Computed values

| Compound | Symmetry | Case | measured | Functional | Remark | Surface formation energy [J/m^2] |
|---|---|---|---|---|---|---|
| Ca2NF | Fd-3m | (001) face, d_slab = 7.4 Å | - | PBEsol+D3(BJ) | doubtful: it includes the strain energy of another functional's geometry | 1.1 |
| CrB-type YSi | Cmcm | (001) surface, 11.4 Å film | - | r²SCAN+D3(BJ)-ATM | - | 1.4 |
| Pt5Ni | P-62m | (10-10) surface, 12.2 Å film | - | MEAM (force field) | - | 2.2 |
| W4Cr5 | I4/mmm | (100) surface, 8.9 Å film | - | HISS | doubtful: it includes the strain energy of another functional's geometry | 4.2 |
| CoRh | C2/m | (001) face, d_slab = 8.6 Å | - | MACE-MPA-0 (machine-learned potential) | - | 2.3 |
| Ca3Ni2Ga3 | C2/m | (010) surface, 8.2 Å film | - | r2SCAN | - | 1.2 |
| NiPdLaSb2 | P4/nmm | (100) face, d_slab = 4.6 Å | - | r²SCAN+rVV10 | - | 1.0 |
| CoMnNbHf | F-43m | (110) face, d_slab = 4.3 Å | - | optB88-vdW | doubtful: it includes the strain energy of another functional's geometry | 2.3 |
| TaZrCrC3 | Imm2 | (010) face, d_slab = 6.7 Å | - | r²SCAN+rVV10 | - | 1.9 |
| Al3CoRu2 | P4/mmm | (101) face, d_slab = 5.6 Å | - | PBEsol | - | 2.9 |
| Ga3CrTi4 | I4/mmm | (100) face, d_slab = 10.7 Å | - | AM05 | doubtful: it includes the strain energy of another functional's geometry | 2.0 |
| Zn4MgSe4Te | Cm | (010) face, d_slab = 6.1 Å | - | HSE06 | - | 0.4 |
| GaCoGe | F-43m | (110) face, d_slab = 7.9 Å | - | LDA | doubtful: it includes the strain energy of another functional's geometry | 1.5 |
| Cu2HgSiSe2Te2 | Fmm2 | (110) surface, 11.8 Å film | - | LDA | doubtful: it includes the strain energy of another functional's geometry | 0.7 |
| 2H-Ag | - | (10-11) face, d_slab = 6.6 Å | Ag (Fm-3m): mean surface energy = 1.14 J/m² | PBEsol | - | 1.1 |
| ZnNiPdSr | R3m | (11-20) face, d_slab = 8.5 Å | - | HSE06 | doubtful: it includes the strain energy of another functional's geometry | 1.0 |